DFT results

At the r2SCAN+rVV10 level, the band of the Mo-O stretch of O bonded to Mo (one mode per cell) at the reacting site before the step MoO2Cl* → MoO2* + Cl* (earlier: MoO2Cl2 dissociates at its bond to Cl) on bare anatase-TiO<sub>2</sub>(101) (cell area 1.2 nm²) shows a mean bond length ⟨r⟩ of the stretching bonds of 1.667 Å and a longitudinal Cartesian force constant between the bonded atoms of 52.8 eV/Å².
According to r2SCAN+rVV10//rev-vdW-DF2, the reaction Co(tmeda)Cl2* → Co(tmeda)Cl* + Cl* on Co/Si-terminated CoSi(100) precovered with 14.1 Si per nm² (1.56 nm² cell, tmeda: tetramethylethylenediamine) (remark: the same calculation in rev-vdW-DF2 missed its lab check on clean surfaces' barriers; the surface itself rearranges; the energy of spin polarization is rev-vdW-DF2's; the clean surface was searched harder than the layer; the slab's lower magnetic state isn't used; it binds differently on the clean surface) has a change in transition-state energy from the clean surface, with both energies relative to the gas of 1.62 eV.
According to RPBE on rescaled r2SCAN geometries, a free-standing 1.17 nm diameter [2-1-10] nanowire of VSi2 in P6222 (39 atoms per repeat, as V13Si26) (remark: this method missed its lab check on elements' work functions; partly reconstructed from the ideal cut) has a work function Φ of 4.21 eV.
At the RPBE at r2SCAN's lattice level, the Si<sub>Al</sub>-Ti<sub>Al</sub> complex in AlN (charge state 0, C1 symmetry) shows an interatomic distance d_Si–N from the defect Si, averaged over 3 adjacent N atoms of 1.763 Å.
At the r2SCAN+rVV10//rev-vdW-DF2 level, the reaction CH2CC* → CH2* + C2* on Al-terminated NiAl(100) (remark: the same calculation in rev-vdW-DF2 missed its lab check) shows an activation barrier relative to the adsorbed reactant of 1.80 eV.
According to r²SCAN, Ti diffusion along the Ir Σ5(001) twist GB (fcc) (remark: this method missed its lab check) has an E<sub>m</sub> of the Ti–vacancy complex on Ir sites, ∥ [310] of 1.55 eV, an E<sub>m</sub> of the Ti–vacancy complex on Ir sites, ∥ [-130] of 1.57 eV, an energy barrier for Ti interstitial or interstitialcy migration along [310] of 1.40 eV and an energy barrier for Ti interstitial or interstitialcy migration along [-130] of 1.40 eV.
According to HSE06 on r2SCAN geometries, an O atom (bonded to 1 In and 2 Ga; 3.33 Å from the defect) at an O vacancy (charge 0; the missing O was bonded to 1 In and 2 Ga; nearest metals Ga at 1.4 Å, In at 1.7 Å, Ga at 2.6 Å, Ga at 3.5 Å and Ga at 3.5 Å) in amorphous In-Ga mixed oxide with a molar In-to-Ga ratio of 1:5 (remark: such values missed their lab check; a learned potential made the glass; includes a lasting rearrangement of the glass) has a nuclear quadrupole coupling constant C_Q of ¹⁷O of 6.21 MHz.
At the TASK level, nitrogen on the oxygen site near the interface of a-HfO<sub>2</sub> on a-In<sub>2</sub>O<sub>3</sub> (in the amorphous In<sub>2</sub>O<sub>3</sub>, 0.6 Å away from interface 1) (remark: one site in one model; shallow levels aren't counted; includes a wider rearrangement of the stack; a more oxidized form may be more stable) shows a q(E<sub>F</sub> = E<sub>VBM</sub>), a-In<sub>2</sub>O<sub>3</sub> of 5 e and a most stable charge state when E<sub>F</sub> lies at the CBM of a-In<sub>2</sub>O<sub>3</sub> of -1 e.
According to r2SCAN+rVV10, I-covered (11.5 per nm²) rearranged C54-TiSi<sub>2</sub>(001), starting from the bare surface (1.57 nm² surface cell) (remark: a rebuilt layer, which a real surface needn't reach) has a Q<sub>Bader</sub> (mean, before modification) of surface Ti that ends up bonded to 2 added I of 1.24 e, a mean QTAIM (Bader) atomic charge of surface Ti in the modified surface, 2 added I attached of 1.32 e, a mean back-bond length before the modification step for surface titanium that takes up 2 added I (only bonds to silicon and titanium that remain intact) of 2.603 Å and a mean interatomic distance along the retained back-bonds between surface Ti bound to 2 newly introduced I and its Si and Ti neighbours, following modification of 2.699 Å.
According to PBEsol on HSE06 geometries, F on O's site next to Zn on Sn's site in rutile SnO2 in P42/mnm (charge 0, spin 1/2, about Cs symmetry, nucleus: Sn with 6 O at 2.01 to 2.08 Å, 4.71 Å from the atom with the most spin) has a Voronoi spin population of the atom of -0.001 electrons.
At the r²SCAN level, the F<sub>N</sub>-Sc<sub>Ga</sub> complex in GaN (μ<sub>tot</sub>(q = +2) = 0 μB, μ<sub>tot</sub>(q = +1) = 1 μB) (remark: one charge is never the lowest (negative U)) shows a generalised configuration coordinate offset ΔQ between the +2 and +1 charge states of 3.99 amu^½ Å and a maximum ionic displacement between the +2 and +1 charge states of 0.72 Å.
According to rev-vdW-DF2, Mo(acac)3* → Mo(CH<sub>3</sub>C(O)CC(CH<sub>3</sub>)O)(acac)2* + H* on Si-modified Mo(110) (Si coverage 11.4 nm⁻²) (1.75 nm² cell, acac: acetylacetonate) has a C-H bond length in the transition state (breaking bond) of 1.62 Å, a magnitude of the imaginary vibrational wavenumber at the saddle point, slab kept rigid of 1193 cm⁻¹, a Bader charge on the adsorbate in the transition state (net) of -1.75 e and a ZPE(TS) − ZPE(reactant state) of -0.18 eV.
According to harmonic transition-state theory on optB88-vdW//rev-vdW-DF2, the surface reaction SiH<sub>2</sub>Cl<sub>2</sub>* → SiHCl<sub>2</sub>* + H* over NiSi(111) (Ni/Si termination) at an iPr-amd coverage of 1.3 per nm² (1.54 nm² cell, iPr-amd: N,N'-diisopropylacetamidinate) (remark: the same calculation in rev-vdW-DF2 missed its lab check on clean surfaces' barriers; the saddle is mainly another motion than the bond's breaking) has a log10 of the forward rate constant in s⁻¹ at 200 °C of 9.4, a log10 of the forward rate constant in s⁻¹ at 300 °C of 9.8, a log10 of the forward rate constant in s⁻¹ at 400 °C of 10.0, a log10 of the backward rate constant in site⁻¹ s⁻¹ at 300 °C and unit coverages of 1.7 and a base-10 logarithm of the reaction probability per incident gas molecule at 300 °C, if not blocked by the layer of -0.6.
At the r2SCAN-D4/SMD//B3LYP-D4 with no outer waters level, the aqueous conversion of [CuI2(H2O)]⁻ (distorted trigonal planar, singlet) to [CuI2(H2O)2]⁻ (tetrahedral, singlet) (any H2O consumed or released counted as liquid water) (remark: not checked against measurements) shows a standard Gibbs free energy change at 25 °C of 12.1 kJ/mol.
At the PBEsol level, tin-doped Hf<sub>0.5</sub>Zr<sub>0.5</sub>O<sub>2</sub> in the polar Pca2_1 phase, Sn on 6.25% of cation sites (Hf<sub>15</sub>Zr<sub>15</sub>Sn<sub>2</sub>O<sub>64</sub> SQS (one configuration), (001) film strained biaxially by +2%, collective polarization reversal, anions crossing the cation planes, Pbcm-mediated) (remark: not checked against measurements) shows a polarisation switching barrier of 160.3 meV per formula unit, an energy difference between the reversed and initial states at fixed dopant positions of 0.7 meV per formula unit and a switched charge density along c divided by two (P<sub>s</sub>) of 73.2 μC/cm2.
According to HSE06, Pb on Al's site in alpha-Al2O3 in R-3c (charge 0, spin 1/2, about C3 symmetry, nucleus: O with 4 Al at 1.81 to 2.01 Å, 4.21 Å from the atom with the most spin, mean of 3 alike) (remark: the sign means little, as η is near 1) has a C<sub>Q</sub>(¹⁷O) of -2.23 MHz and a quadrupolar asymmetry parameter η<sub>Q</sub> of 0.92.
At the r²SCAN level, an O atom (bonded to 2 Ga and 1 Zn; 3.27 Å from the defect) at an O vacancy (charge 0; the missing O was bonded to 2 Ga and 1 Zn; nearest metals Ga at 1.5 Å, Ga at 1.6 Å, Zn at 2.4 Å, Zn at 3.1 Å and Ga at 3.2 Å) in amorphous Ga-Zn mixed oxide with a molar Ga-to-Zn ratio of 2:1 (remark: not checked against measurements; a learned potential made the glass; with the core hole its sign may differ) shows an initial-state chemical shift of the O 1s binding energy from its mean in the defect-free film of -0.09 eV and an initial-state O 1s core-level binding energy shift relative to the same atom in the defect-free structure of -0.04 eV.
According to r²SCAN, the C<sub>B</sub>-V<sub>B</sub> complex in h-BN (at the measured lattice, charge -2, C1 symmetry, local vibrational mode: the only one, mainly a stretch of N-C) has a harmonic wavenumber ν̃ of 1639 cm⁻¹, a harmonic vibrational wavenumber after ¹²C → ¹³C isotopic substitution of the defect's C of 1612 cm⁻¹ and a harmonic vibrational frequency with one ¹⁴N atom 1.28 Å from the defect's C replaced by ¹⁵N of 1620 cm⁻¹.
At the HSE06-D3(BJ)//r2SCAN+rVV10 level, the etch step (*Si)Ge(OH)3 + H2O(g) → *SiH + Ge(OH)4(g) (H2O breaking the last Ge-Si back bond; once the site has reacted with 2 H2O) on Si<sub>0.5</sub>Ge<sub>0.5</sub>(100)-2×1 with one H saturating the dangling bond of each dimer atom (at the germanium atom originally bound to oxygen at 1.78, 1.79 and 1.80 Å and to silicon at 2.39 Å, with the 2.39 Å bond being cleaved, 1.22 nm² slab model) (remark: its k-points omit Γ, so the gap may be too wide; one random arrangement of the alloy) shows a calculated gap between the highest occupied and lowest unoccupied levels of the thin slab before reaction, including surface states of 2.22 eV, a vacuum-aligned HOMO level of the starting slab of -5.23 eV, an E<sub>LUMO</sub> − E<sub>vac</sub> of the slab before reaction of -3.02 eV and a calculated band gap of the thin slab at the transition state, including surface states of 1.94 eV.
According to r2SCAN on HSE06 geometries, C on Si's site next to S on O's site in alpha-quartz SiO2 in P3221 (charge +1, spin 1/2, about C1 symmetry) has a summed spin population Σρ(C) of 0.00 electrons, a summed spin population Σρ(O) of 0.14 electrons, a summed spin population Σρ(S) of 0.87 electrons and a summed spin population Σρ(Si) of 0.00 electrons.
According to optB86b-vdW on r2SCAN geometries, a Cr<sub>Ru</sub> center in RuSi in #221 (remark: not checked against measurements; may not be converged with the cell's size) has a defect formation energy of dissolved Cr, chemical potentials fixed by bulk Cr and bulk Ru of 0.77 eV.
According to HSE06, H interstitial near the amorphous La<sub>2</sub>O<sub>3</sub>/amorphous HfO<sub>2</sub> interface (depth of 5.2 Å in amorphous HfO<sub>2</sub> from interface 1, 1 O neighbor(s) in charge state +1, 3 Hf neighbor(s) in charge state -1) (remark: one site in one model; shallow levels aren't counted) has a q(E<sub>F</sub> = E<sub>VBM</sub>), a-La<sub>2</sub>O<sub>3</sub> of 1 e and a most stable charge state when E<sub>F</sub> lies at the CBM of a-La<sub>2</sub>O<sub>3</sub> of -1 e.
At the r²SCAN level, an O atom (bonded to 3 In; 3.56 Å from the defect) at an O vacancy (charge +2; the missing O was bonded to 1 In, 2 Ga and 1 Zn; nearest metals Zn at 2.4 Å, Ga at 2.5 Å, In at 2.8 Å, Ga at 2.9 Å and Ga at 3.5 Å) in amorphous oxide with a metal composition of In:Ga:Zn = 3:2:1 (remark: not checked against measurements; a learned potential made the glass; without the cell's charged background, about 0.2 eV higher per unit of positive charge; with the core hole its sign may differ) shows an initial-state chemical shift of the O 1s binding energy from its mean in the defect-free film of -0.11 eV and an initial-state O 1s core-level binding energy shift relative to the same atom in the defect-free structure of -0.16 eV.
According to BEEF-vdW on rev-vdW-DF2 geometries, an ordered monolayer of the thiol C6H6S (R-SH → RS* + ½ H2, R = phenyl) on bare WC(0001), ending in W (remark: this kind of calculation missed its lab check; at one density or more, a ring has leant over, and binds through its carbons) has a surface coverage that minimizes the energy per molecule (out of 3.42, 3.9 and 4.55) of 4.55 molecules/nm².
At the r2SCAN+rVV10 level, an Al atom (bonded to C and 2 Cl, and to O of the surface) of intact adsorbed AlMeCl2 on silicon (100) surface (2×1) whose dimers each carry one hydrogen atom and one OH group, with all the groups on the same side of the row (coverage 0.85 × 10¹⁴ cm⁻²) (remark: the surface is metastable, as it has a lower form) shows an Al–C bond length of 1.93 Å, a shortest Al–Cl bond length of 2.14 Å, a longest Al-Cl bond distance of 2.17 Å, a distance from adsorbate Al to the bonded surface O atom of 1.86 Å and a height above the topmost non-hydrogen atom of the adsorbate-free surface of 1.4 Å.
According to r2SCAN molecular dynamics, the recoil ejection of GaBr from the surface of reconstructed OH-terminated amorphous InGaZnO<sub>4</sub> surface after OH-to-Br exchange at 5.2 nm⁻² (kick along the outward normal to the group GaBr as a whole with ligands that it shared with its neighbours, which has 4 Ga-O and 1 Br-In bonds to the surface and whose Ga lies 2.33 Å below the highest atom, 1.16 nm² cell at 0 K, one trajectory after a recoil of 16.91 eV, the departing fragment being the kicked atoms with any ligands that hung on them, less any that have broken away) (remark: a learned potential made the glass) has a magnetization inside the outgoing fragment's atomic spheres at 98.8 fs of 0.00 μB, a magnetization inside the outgoing fragment's atomic spheres at 119.8 fs of 0.00 μB, a magnetization inside the outgoing fragment's atomic spheres at 143.8 fs of 0.00 μB, a magnetization inside the outgoing fragment's atomic spheres at 170.14 fs of 0.00 μB, a magnetization inside the outgoing fragment's atomic spheres at 206.33 fs of 0.00 μB and a magnetization inside the outgoing fragment's atomic spheres at 258.88 fs of 0.00 μB.
According to r2SCAN+rVV10 on rescaled r2SCAN geometries, carbon trapped by the silicon vacancy in Si<sub>3</sub>Ti<sub>5</sub> in #193 (vacancy creation plus C insertion beside 6 Ti, CH<sub>4</sub> dissociating to supply C and give off H<sub>2</sub>, removed Si at the pure element's chemical potential) (remark: not checked against measurements) has a heat of solution without zero-point correction of 3.08 eV and a solution energy E<sub>sol</sub> with r²SCAN ZPE of 2.51 eV.
At the TASK on r2SCAN geometries level, Zn<sub>2</sub>SnO<sub>4</sub> (P<sub>4122</sub>), with 12.5% of Sn replaced by Hf (1.5 × 10^21 cm^-3) (periodic neutral impurities, r2SCAN lattice of the undoped host, spin-orbit coupling neglected) (remark: not checked against measurements) shows a number of free carriers each dopant contributes to the host bands of 0.00.
According to LDA, the antipolar Pbca phase of Hf<sub>0.5</sub>Zr<sub>0.5</sub>O<sub>2</sub> with K substituted on 6.25% of the cation sites and 4.69% of the O sites vacant for charge compensation (no applied stress, one SQS realization with cell contents Hf<sub>15</sub>Zr<sub>15</sub>K<sub>2</sub>O<sub>61</sub>) (remark: not checked against measurements; a more distorted form of the stress-free polar phase is lower) has a ΔE vs. Pca2_1 of -26.6 meV per formula unit.
According to r2SCAN with HSE06 band edges, a Zr<sub>Zn</sub> center in ordered inverse spinel O<sub>4</sub>SnZn<sub>2</sub> in #91 (site 4a, first shell 6 × O at 2.13 Å on average, in the dopant's best-case growth limit, with Zr at -5.63 eV and Zn at -0.48 eV versus their elemental reference phases) (remark: not checked against measurements) has a formation energy at the VBM for charge state +2 of -4.32 eV and a defect formation energy with E<sub>F</sub> halfway between the VBM and CBM of -1.05 eV.
According to r²SCAN, an added Al atom in SiTi in #62 (kick-out configuration on an Si site) has a partial charge on aluminum from Bader analysis of 1.04 e, a magnetic moment on the Al atom of 0 μB, a relaxation volume of 21.2 Å³, a shortest Al-Si interatomic distance of 2.35 Å and a shortest Al-Ti interatomic distance of 2.62 Å.
According to r²SCAN, an O atom (bonded to 3 Ga and 1 Zn; 3.92 Å from the defect) at an O vacancy holding one H (charge -1; as H on metal; the missing O was bonded to 3 Ga and 1 Zn; nearest metals Ga at 1.5 Å, Ga at 1.8 Å, Zn at 2.2 Å, Ga at 2.4 Å and Zn at 3.4 Å) in amorphous oxide with a metal composition of In:Ga:Zn = 1:4:1 (remark: not checked against measurements; a learned potential made the glass; it may ionize in a larger cell; metals trap two of the electrons, and in HSE06 such forms are almost never as stable as charge +1; without the cell's charged background, about 0.2 eV higher per unit of positive charge; with the core hole its sign may differ) has an initial-state chemical shift of the O 1s binding energy from its mean in the defect-free film of 0.03 eV and an initial-state O 1s core-level binding energy shift relative to the same atom in the defect-free structure of -0.28 eV.